Crystal; Space group; Functional; Remark; Energy relative to the Pmma ordering [meV/atom]
ordered Al0.5In0.5; Fdd2; r2SCAN; doubtful: it includes the strain energy of another functional's geometry; -20.95
TaV4Zr; I212121; HSE06; doubtful: it includes the strain energy of another functional's geometry; -2.402